According to r2SCAN, tetragonal BiFMgNi$_2$Y$_4$ in I4/mcm, no. 140 has a calculated E$_g$ of 0.0 eV. According to r²SCAN+U, Na2Sr3V2F12 in C2/m has a calculated E$_g$ of 2.4 eV. At the r²SCAN+U level, orthorhombic B$_2$MnO$_4$ in C222$_1$, no. 20 shows a calculated E$_g$ of 4.6 eV. According to HSE06, rhombohedral Ba$_2$O$_3$Tl$_2$ in R-3m, no. 166 has a calculated E$_g$ of 2.7 eV. At the HSE06 level, CaMg2Bi2 in P-3m1 shows a calculated E$_g$ of 1.1 eV. According to r2SCAN, SrAu2 in Fd-3m has a calculated E$_g$ of 0.0 eV. According to r2SCAN, hexagonal Co$_5$Li in P-62m, no. 189 has a calculated E$_g$ of 0.0 eV. According to PBE, cubic IrSbSi in P2$_1$3, no. 198 has a calculated E$_g$ of 0.0 eV.